First-principles data

Calculations on NbF5 adsorbed on Si-terminated NbSi2(10-12) precovered with 7.8 Cl per nm² (1.53 nm² cell) with rev-vdW-DF2 (remark: the surface itself rearranges; the layer rearranges into a lower form than its reference; the layer has a lower arrangement that the search missed) yield a longest Nb-F bond length in the adsorbate of 1.90 angstrom.